First-principles data

r2SCAN fit to orders, Monte Carlo gives orthorhombic SrRuO$_3$ (transition: Curie) a T$_C$ from J$_{ij}$ fitted to energies of spin configurations of 582 K. In experiments on SrRuO3 (Pnma), the Curie temperature is 160 K (perovskite, approximate).